| compound | space group | case | functional | result |
|---|---|---|---|---|
| Li2NiIn | F-43m | -2.4% biaxial strain in the (111) plane | SevenNet-0 (machine-learned potential) | E(ε) − E(0) 4.405 meV atom⁻¹; ⟨σ∥⟩ (tension positive) -1.848 GPa |
| Ca2FeTaO6 | P4/mmm | - | PBEsol | crystallographic density Dx 5.836 g/cm³; avg. NN distance rNN 2.054 Å; lattice constant a 3.889 Å; unit-cell parameter c 7.768 Å; Ca-site bond length averaged over the 12 nearest neighbours 2.763 Å |